{"formula": "α-aluminium oxide", "case": "Pt(i), charge -1, spin 1/2, about C1 symmetry, nucleus: Al with 5 O at 1.84 to 1.94 Å, 2.29 Å from the atom with the most spin", "xc": "r2SCAN on HSE06 geometries", "remark": "this charge is never the stable one; the isotropic part lacks core polarization", "isotropic ²⁷Al HFCC [MHz]": 177, "²⁷Al dipolar hyperfine coupling b (A∥ = a_iso + 2b) [MHz]": 9.92}
{"formula": "AlN (aluminium nitride)", "case": "Co(Al), charge -2, spin 1, about C1 symmetry, nucleus: Al with 4 N at 1.81 to 1.92 Å, 3.02 Å from the atom with the most spin", "xc": "HSE06", "remark": "the isotropic part lacks core polarization", "isotropic ²⁷Al HFCC [MHz]": 4.01, "²⁷Al dipolar hyperfine coupling b (A∥ = a_iso + 2b) [MHz]": 0.71}